crystal & symmetry & case & method & remark & result \\
\hline
reaction ZrS₂⁺(g) → ZrS⁺(g) + S(g) & - & - & ωB97M-V//ωB97X-D3(BJ) & not checked against measurements & dissociation energy at 0 K 3.74 eV \\
wurtzite GaN & P63mc & vacancy of N next to interstitial H, net spin 1 μB at charge +1 and 0 μB at charge 0 & HSE06 & one charge is never the lowest (negative U); such energies were too low in their lab check & vertical emission energy if radiative (electron capture at charge +1) 0.07 eV; vertical photoionization energy (electron release from charge 0) 2.20 eV; vertical emission energy if radiative (hole capture at charge 0) 1.01 eV; vertical photoionization energy (hole release from charge +1) 3.15 eV \\
zinc-blende Ge₀.₅Si₀.₅ & - & substitutional Hf on the Ge site, ordered structure, neutral charge state, off-center Hf, defect concentration 1×10²⁰ cm⁻³ & r²SCAN + T-matrix and Boltzmann transport & this method missed its lab check; the real, disordered material conducts heat much less well & lattice thermal conductivity at 300 K (with only the defect's mass change) 50.2 W/(m K); lattice thermal conductivity at 300 K (with only the defect's force-constant change) 36.4 W/(m K) \\
a-InGaZnO₄ obtained at a quenching rate of 270 K ps⁻¹ & - & Zn atom (bonded to 5 O; to 4 O without the defect; 2.39 Å from the defect) at interstitial H (charge +1; as a hydroxyl; nearest metals Zn at 2.3 Å, Zn at 2.4 Å, Ga at 2.5 Å, Ga at 2.8 Å and In at 3.2 Å) & HSE06 on r²SCAN geometries & such values missed their lab check; a learned potential made the glass & quadrupole coupling C_Q of ⁶⁷Zn -17.0 MHz \\
wurtzite AlN & P63mc & Sb on Al's site, neutral, 1e20 defects/cm³ & r²SCAN + T-matrix and Boltzmann transport & this method missed its lab check & mean phonon-defect scattering rate (2 THz) 18 ns⁻¹; mean phonon-defect scattering rate (3 THz) 360 ns⁻¹; mean phonon-defect scattering rate (4 THz) 190 ns⁻¹; mean phonon-defect scattering rate (6 THz) 100 ns⁻¹; mean phonon-defect scattering rate (8 THz) 120 ns⁻¹; mean phonon-defect scattering rate (12 THz) 130 ns⁻¹ \\
β-Sr₂GeN₂ & - & r2SCAN-relaxed structure, a < b < c & HSE06 + Boltzmann transport with a constant mean free path & the same calculation in r2SCAN missed its lab check; its Fermi surface is small, so slight doping could change this greatly; this method found a gap on its coarse mesh, which may be false; the mean Hall coefficient's sign depends on the scattering that is assumed; so anisotropic that a polycrystal's value can lie far from the mean & ordinary weak-field Hall coefficient at 295 K (negative if electron-like) (field along a) 511 ×10⁻¹⁰ m³/C; ordinary weak-field Hall coefficient at 295 K (negative if electron-like) (field along b) -189 ×10⁻¹⁰ m³/C; ordinary weak-field Hall coefficient at 295 K (negative if electron-like) (field along c) -31.6 ×10⁻¹⁰ m³/C; ordinary weak-field Hall coefficient at 295 K (negative if electron-like) (averaged over directions) 96.8 ×10⁻¹⁰ m³/C \\
scission of surface-bound Hf(HBr)(NH)Br₂ into surface-bound Hf(NH)Br₂ and HBr on the Hf/N termination of HfN(100) & - & - & harmonic transition-state theory on rev-vdW-DF2 & this method missed its lab check on barriers; freeing the products takes more than this barrier; a reactant or product has no intact minimum; further bonds break past the saddle & log10 of the forward rate constant in s⁻¹ (200 °C) 11.1; log10 of the forward rate constant in s⁻¹ (300 °C) 11.3; log10 of the forward rate constant in s⁻¹ (400 °C) 11.5 \\
otherwise hydrogen-covered silicon (110) face & - & band of the antisymmetric deformation of CH3 bonded to Si (2 modes per cell) at the reacting site after the step SiH3CH3(g) → SiH2CH3* + H* (at two bonded surface atoms (bare Si and bare Si)), 1.3 nm² supercell & rev-vdW-DF2 & the product may have lower forms & harmonic wavenumber (intensity-weighted mean) 1402 cm-1 \\